Simulation summary

## LiSnAs (R-3m)
r²SCAN+rVV10 results
E_f: -0.4 eV per atom

## orthorhombic Sr2Cu2O5 (Pbam, No. 55)
r2SCAN results
net spin moment: 0.0 μ_B/atom

## monoclinic BYF (C2/m, No. 12)
r²SCAN0 results
remark: without LO-TO splitting
highest phonon wavenumber at q = 0 (without LO–TO splitting): 460 cm-1

## tetragonal Ba2HfS4 (I4/mmm, No. 139)
HSE06+D3 results
cell volume per atom: 26 Å3/atom

## trigonal LiSrVF6 (P-31c, No. 163)
r2SCAN results
cell volume per atom: 14 Å3/atom

## Cu3PSe2S2 (C2)
r2SCAN results
net spin moment: 0.0 μ_B/atom

## rhombohedral Ba2Hf7O16 (R-3, No. 148), temperature: 300, mass of: Ba, mass: 87.6
Boltzmann equation in the hybrid HSE06, with Ba's mass set to 87.6 results
average κ_L at 300 K (HSE06 BTE, one element's mass modified): 4.45 W/m·K
lattice thermal conductivity along the most conductive direction at 300 K from the Boltzmann transport equation (HSE06, atomic mass of one element changed): 5.53 W/m·K
lattice thermal conductivity along the least conductive direction at 300 K (BTE, HSE06, atomic mass of one element changed): 3.91 W/m·K
lattice thermal conductivity anisotropy ratio κ_max/κ_min at 300 K (BTE, HSE06, one element's mass changed): 1.41
average κ_L without isotope scattering at 300 K (HSE06 BTE, one element's mass modified): 4.46 W/m·K
average fractional linewidth Γ/ω at T = 300 K from the HSE06 phonon BTE with a fictitious mass for one atomic species: 2.69 %

## orthorhombic Mg3ScO4 (Cmmm, No. 65)
r2SCAN results
net spin moment: 0.0 μ_B/atom